{"compound": "quartz (SiO2)", "space_group": "P3_221, No. 154", "system": "H–C complex (H_i–C_Si), charge -1, C1 symmetry, atom: the defect's C, with 1 H and 3 O as neighbours", "method": "r²SCAN", "on-site force constant along the stiffest axis (all other atoms fixed) [eV/Å²]": 68.3, "intermediate principal value of the onsite force-constant tensor Φ_ii (all other atoms clamped) [eV/Å²]": 36.4, "lowest eigenvalue of the single-atom Hessian (all other atoms frozen) [eV/Å²]": 33.5}
{"compound": "4H-SiC", "space_group": "P63mc", "system": "Si on C's site next to interstitial F, 4H polytype, charge +1, Cs symmetry, atom: the defect's F, with 2 Si as neighbours", "method": "r²SCAN", "on-site force constant along the stiffest axis (all other atoms fixed) [eV/Å²]": 45.4, "intermediate principal value of the onsite force-constant tensor Φ_ii (all other atoms clamped) [eV/Å²]": 7.69, "lowest eigenvalue of the single-atom Hessian (all other atoms frozen) [eV/Å²]": 4.60}
{"compound": "diamond cubic Si", "space_group": "Fd-3m", "system": "S on Si's site next to interstitial O, charge +1, C1 symmetry, atom: the defect's O, with 2 Si as neighbours", "method": "r²SCAN", "on-site force constant along the stiffest axis (all other atoms fixed) [eV/Å²]": 57.4, "intermediate principal value of the onsite force-constant tensor Φ_ii (all other atoms clamped) [eV/Å²]": 4.90, "lowest eigenvalue of the single-atom Hessian (all other atoms frozen) [eV/Å²]": 1.72}